[r2SCAN] orthorhombic ordered Ga0.25Al0.75P0.75As0.25 in No. 38, Ga_As (q = 0), simulation box of 32 atoms: mean outward NN displacement Δr around the defect = 0.042 Å, max. displacement of host atoms = 0.093 Å
[PET-MAD-S 1.6 (machine-learned potential)] trigonal ordered Hf0.25Ti0.75As0.5P0.5 in No. 156 (remark: without LO-TO splitting): highest phonon wavenumber at q = 0 (without LO–TO splitting) = 398 cm-1
[HSE06] hexagonal ordered ScTe0.5Se0.5 in No. 187, Se_Te (q = 0), pure-element reservoirs, 48-atom supercell (remark: doubtful: it includes the strain energy of another functional's geometry): E_f = -0.78 eV
[PBEsol+DMFT] Ti2Ga5 in P4/mbm, (100) surface, 4.5 Å film: maximum PM-phase persistent d-shell moment = 0.556 μ_B, max. instantaneous d moment = 1.730 μ_B, mass enhancement m*/m = 1.328
[HSE06] tetragonal BiSnGa in No. 107: density of states within about 0.2 eV of the Fermi energy = 0.498 states/eV per atom, average electron speed at the Fermi level = 11.20 10⁵ m/s
[r2SCAN] rhombohedral AlGa3NP3 in No. 160, V_P (q = 0) (site 3 of 3), simulation box of 32 atoms: density of states within about 0.4 eV of the Fermi energy = 0.099 states/eV per atom
[HSE06] La2WO6 in P21/c: theoretical max. energy gap near EF = 4.811 eV, theoretical energy gap between occupied and unoccupied states = 4.811 eV
[HSE06] monoclinic TiHf2N3 in No. 11: density of states within about 0.4 eV of the Fermi energy = 0.297 states/eV per atom